DFT results

With HSE06, we obtain for Sc<sub>4</sub>Te<sub>3</sub> [R-3m] a density of states within about 0.2 eV of the Fermi level of 0.497 states/eV per atom.
Calculations on HfTiInAl [P4mm] with HSE06 yield a density of states within about 0.2 eV of the Fermi level of 0.553 states/eV per atom, a mean Fermi velocity of 4.251 10⁵ m/s, a shear modulus (Hill average) of 69.46 GPa, a Young's modulus (Hill average) of 172.4 GPa, an elastic constant C11 of 213.6 GPa and an elastic constant C12 of 60.56 GPa.
Calculations on L12 PdCu3 [Pm-3m] (at 3 GPa) with rMS-RPBEl yield a density of states within about 0.2 eV of the Fermi level of 0.384 states/eV per atom and a mean Fermi velocity of 6.916 10⁵ m/s.
With HSE06, we obtain for LaNiGa5 [P4/mmm] a density of states within about 0.2 eV of the Fermi level of 0.364 states/eV per atom.
With HSE06, we obtain for body-centered cubic tantalum (+2.4% strain along [111], no Poisson relaxation) a density of states within about 0.2 eV of the Fermi level of 1.107 states/eV per atom, a mean Fermi velocity of 6.797 10⁵ m/s, an energy relative to the unstrained cell of 9.425 meV/atom and a uniaxial stress, positive in tension of 7.142 GPa.
Calculations on TiMo<sub>5</sub> [Cmmm] with PBEsol yield a density of states within about 0.2 eV of the Fermi level of 0.468 states/eV per atom.
With PBEsol, we obtain for LuCuSi [P63/mmc] a density of states within about 0.2 eV of the Fermi level of 0.373 states/eV per atom.
With HSE06, we obtain for Rh<sub>2</sub>CuAl [P4/mmm] a density of states within about 0.2 eV of the Fermi level of 0.566 states/eV per atom and a mean Fermi velocity of 4.460 10⁵ m/s.